Calculated properties

Within r2SCAN-L, ZrPt8 (space group I4/mmm) is found to have a formation energy from the elements of -0.51 eV per atom. Within r2SCAN, AlCsH₂ (space group Cmcm) is found to have a formation energy from the elements of -0.27 eV per atom. Within SevenNet-l3i5 (machine-learned potential), Mn₂MgNAs (space group Cmcm) is found to have a formation energy from the elements of -0.39 eV per atom. Within PBEsol, MgSrSi₄ (space group P6/mmm) is found to have a formation energy from the elements of -0.16 eV per atom. Experimentally, Zn2SiO4 (willemite, R-3) has a formation enthalpy of -1636.5 kJ/mol (298 K). Within LDA, Zn₂SiO₄-II (remark: doubtful: it includes the strain energy of another functional's geometry) is found to have a formation energy from the elements of -2.29 eV per atom. Within PBEsol, TiHfGe₂Si₂ (space group C2) is found to have a formation energy from the elements of -0.55 eV per atom. Within optB86b-vdW, AlB₃Sb₃As (space group Cm) (remark: doubtful: it includes the strain energy of another functional's geometry) is found to have a formation energy from the elements of 0.30 eV per atom. Pt₄Ru (space group I4/m) was studied in SevenNet-l3i5 (machine-learned potential), where its formation energy from the elements equals -0.04 eV per atom. Within PBEsol, In₂V₃ZrC₂ (space group P3m1) is found to have a formation energy from the elements of -0.47 eV per atom. Within r2SCAN, Zn₄Se₃Te (space group Cm) is found to have a formation energy from the elements of -0.75 eV per atom. NbCaSbO₆ (space group Cm) was studied in MACE-MPA-0+D3(BJ) (machine-learned potential), where its formation energy from the elements equals -2.48 eV per atom. Within PET-OMat-S (machine-learned potential), GaAl3As2Sb2 (space group P3m1) is found to have a formation energy from the elements of -0.24 eV per atom. MoVN (space group P4/nmm) was studied in HSE06, where its formation energy from the elements equals -0.68 eV per atom. Within optB88-vdW, PtPdNa₄H₄ (space group Cmmm) is found to have a formation energy from the elements of -0.34 eV per atom. Within PET-OMAD-S (machine-learned potential), Rh₂TiHf₃ (space group P4mm) is found to have a formation energy from the elements of -0.59 eV per atom. NiLaAs (space group I4₁md) was studied in LDA, where its formation energy from the elements equals -1.10 eV per atom. InAg₄Y₃Se₈ (space group C2/m) was studied in r2SCAN (remark: doubtful: it includes the strain energy of another functional's geometry), where its formation energy from the elements equals -1.11 eV per atom. Sn₂Pb₂SeS₂Te (space group Pmmm) was studied in HSE06, where its formation energy from the elements equals -0.40 eV per atom. Hg₄Se₃Te (space group Cm) was studied in MACE-MPA-0 (machine-learned potential), where its formation energy from the elements equals -0.20 eV per atom. AuBiTe₂ (space group R3̄m) was studied in LAK (remark: doubtful: it includes the strain energy of another functional's geometry), where its formation energy from the elements equals -0.11 eV per atom. Bi₄SnAl₂Zn (space group I4̄2m) was studied in LDA (remark: doubtful: it includes the strain energy of another functional's geometry), where its formation energy from the elements equals 0.10 eV per atom. Within rVV10, Bi8Te3S9 (space group Pm) is found to have a formation energy from the elements of -0.40 eV per atom. Within MS2, PdKRbBr₄ (space group Pmmm) (remark: doubtful: it includes the strain energy of another functional's geometry) is found to have a formation energy from the elements of -1.32 eV per atom. Within r2SCAN, SnIn₂Te (space group I4̄2d) is found to have a formation energy from the elements of -0.24 eV per atom.